[PBE+U] Ba2EuWO6 (C2/m, monoclinic): net magnetic moment μ = 0.70 Bohr magnetons per atom